Simulation summary

Compound	Symmetry	Case	Method	Remark	Result
ZrO₂	Pca2₁, orthorhombic	Al interstitial (Alᵢ)	r²SCAN with HSE06 band edges	a lower state may be missing; the host's gap may be too narrow; the carriers probably lie mostly on the host's atoms	transition level above valence band (+3/+1) 4.37 eV; transition level below conduction band (+3/+1) 1.13 eV
2H-WS₂	P6₃/mmc, hexagonal	As on the W site (As_W)	DD-RSH-CAM	this method missed its lab check	transition level above valence band (0/-1) 0.38 eV; transition level below conduction band (0/-1) 1.24 eV
antimony atom replacing tin in a free-standing SnO monolayer	-	-	hybrid DFT (HSE06)	the defect holds the carrier little better than the perfect sheet does; such values missed their lab check	transition level above valence band (-1/-2) 3.52 eV; transition level below conduction band (-1/-2) 0.47 eV; transition level relative to the vacuum level (-1/-2) -2.58 eV
ZnInGaO₄	R3m, rhombohedral	Pt interstitial (Ptᵢ)	G0W0@r²SCAN + r²SCAN relaxation energies	a lower state may be missing; spin-orbit coupling matters here, and is left out; less sure for a partly filled d or f shell; an unsure finite-size correction; the host's gap may be too narrow; not converged with the cell's size; not checked against measurements	transition level above valence band (+4/+2) 1.12 eV